Simulation summary

Cmcm Sr3Sn2O7(100) on R3m BaTiO3(11-20) was studied in r2SCAN+rVV10, where its work per unit area to separate the interface into two free surfaces equals 0.70 J m-2, its closest atomic contact across the interface equals 2.42 Å and its interface dipole potential equals -0.69 eV.
Within r2SCAN+rVV10, P4/nmm ZrS(001) on P213 CoSi(100) is found to have a work per unit area to separate the interface into two free surfaces of 1.44 J m-2, a closest atomic contact across the interface of 2.24 Å and a work function difference (film minus the substrate) of -1.30 eV.
the Ru(0001)/VTc(111) interface was studied in r2SCAN+rVV10, where its work per unit area to separate the interface into two free surfaces equals 5.17 J m-2, its closest atomic contact across the interface equals 2.25 Å and its work function difference (film minus the substrate) equals 1.03 eV.
Cu2ZnGeS4(001) on a Cs2PbCl6(100) substrate was studied in r2SCAN+rVV10, where its work per unit area to separate the interface into two free surfaces equals 0.30 J m-2, its closest atomic contact across the interface equals 2.27 Å and its interface dipole potential equals 0.16 eV.
the Hf(10$\bar{1}$1)/As$_2$SO$_6$(001) interface was studied in r2SCAN+rVV10 (remark: this method failed a lab check: work of separation), where its work per unit area to separate the interface into two free surfaces equals 4.19 J m-2.
Within r2SCAN+rVV10, CuPd(110) on NaF(110) (rock salt structure) (remark: this method failed a lab check: a work of adhesion's change between two substrates) is found to have a reversible work per unit area to separate the interface into two free surfaces of 0.64 J m-2, a metal–substrate work of adhesion W$_a$ (not exceeding 2σ_metal) of 0.64 J m-2 and a contact angle θ of 132 °.
Within r2SCAN+rVV10, Re(0001) on top of rutile-structured TiO$_2$(100) (remark: this method failed a lab check: a work of adhesion's change between two substrates) is found to have a reversible work per unit area to separate the interface into two free surfaces of 1.33 J m-2, a metal–substrate work of adhesion W$_a$ (not exceeding 2σ_metal) of 1.33 J m-2 and a contact angle θ of 126 °.
Within r2SCAN+rVV10, the Ta$_2$N(10$\bar{1}$0)/Nb$_3$Au(110) interface is found to have a work per unit area to separate the interface into two free surfaces of 4.73 J m-2, a closest atomic contact across the interface of 2.11 Å and a work function difference (film minus the substrate) of 0.09 eV.
the Pt$_2$B(0001)/PbSe(111) interface was studied in r2SCAN+rVV10 (remark: this method failed a lab check: work of separation), where its work per unit area to separate the interface into two free surfaces equals 0.87 J m-2.
Within r2SCAN+rVV10, Pnma PtGe(011) on P42/mnm SnO2(101) (remark: this method failed a lab check: work of separation) is found to have a work per unit area to separate the interface into two free surfaces of 1.27 J m-2.
the Hf$_5$Si$_3$(10$\bar{1}$0)/RbSmO$_2$(10$\bar{1}$4) interface was studied in r2SCAN+rVV10 (remark: this method failed a lab check: work of separation), where its work per unit area to separate the interface into two free surfaces equals 1.38 J m-2.
Within r2SCAN+rVV10, Ag(111) on top of NiSi(111) is found to have a reversible work per unit area to separate the interface into two free surfaces of 2.22 J m-2, a metal–substrate work of adhesion W$_a$ (not exceeding 2σ_metal) of 2.22 J m-2, a contact angle θ of 38 ° and an interfacial separation of 1.87 Å.
Within r2SCAN+rVV10, Pnma NiSi(111) on Pm-3m SrMg(100) is found to have a work per unit area to separate the interface into two free surfaces of 2.53 J m-2, a closest atomic contact across the interface of 2.42 Å and a work function difference (film minus the substrate) of 1.23 eV.
the Ag$_2$SO$_4$(001)/WSe$_2$(0001) interface was studied in r2SCAN+rVV10, where its work per unit area to separate the interface into two free surfaces equals 0.44 J m-2, its closest atomic contact across the interface equals 3.03 Å and its interface dipole potential equals 0.80 eV.
P63/mmc Lu(0001) on P63/mmc Ti3Al(10-10) was studied in r2SCAN+rVV10, where its work per unit area to separate the interface into two free surfaces equals 3.03 J m-2, its closest atomic contact across the interface equals 2.76 Å and its work function difference (film minus the substrate) equals -0.62 eV.
Within r2SCAN+rVV10, the Ge$_2$Sb$_2$Te$_5$(0001)/Sr$_3$GaN$_3$(0001) interface is found to have a work per unit area to separate the interface into two free surfaces of 0.56 J m-2, a closest atomic contact across the interface of 2.97 Å and an interface dipole potential of 1.04 eV.
the TaO$_2$(100)/Nb$_3$Au(111) interface was studied in r2SCAN+rVV10, where its work per unit area to separate the interface into two free surfaces equals 2.38 J m-2, its closest atomic contact across the interface equals 2.00 Å and its work function difference (film minus the substrate) equals 0.75 eV.
Within r2SCAN+rVV10, the Ba$_4$As$_2$O(001)/AlP(110) interface is found to have a work per unit area to separate the interface into two free surfaces of 0.58 J m-2, a closest atomic contact across the interface of 2.50 Å and an interface dipole potential of -1.79 eV.
Within r2SCAN+rVV10, the hexagonal Co(0001)/ScNi$_2$(111) interface is found to have a work per unit area to separate the interface into two free surfaces of 4.43 J m-2, a closest atomic contact across the interface of 2.43 Å and a work function difference (film minus the substrate) of 0.43 eV.
the AlGa$_3$N$_4$(010) [wurtzite (11-20)]/Sr$_3$BiN(100) interface was studied in r2SCAN+rVV10, where its work per unit area to separate the interface into two free surfaces equals 1.46 J m-2, its closest atomic contact across the interface equals 1.86 Å and its interface dipole potential equals 1.84 eV.
Within r2SCAN+rVV10, Au(001) on top of Si$_2$N$_2$O(110) (remark: this method failed its lab check) is found to have a reversible work per unit area to separate the interface into two free surfaces of 1.31 J m-2, a metal–substrate work of adhesion W$_a$ (not exceeding 2σ_metal) of 1.31 J m-2 and a contact angle θ of 94 °.
Within r2SCAN+rVV10, the Ti(0001)/IrF$_3$(0001) interface (remark: this method failed a lab check: work of separation) is found to have a work per unit area to separate the interface into two free surfaces of 9.10 J m-2.
the Bi$_2$O$_3$(010)/rhombohedral CuAlO$_2$(01$\bar{1}$2) interface was studied in r2SCAN+rVV10, where its work per unit area to separate the interface into two free surfaces equals 0.55 J m-2, its closest atomic contact across the interface equals 1.89 Å and its interface dipole potential equals -0.60 eV.
the Mg$_4$Ta$_2$O$_9$(0001)/Al$_5$C$_3$N(0001) interface was studied in r2SCAN+rVV10, where its work per unit area to separate the interface into two free surfaces equals 0.92 J m-2, its closest atomic contact across the interface equals 2.06 Å and its interface dipole potential equals -1.20 eV.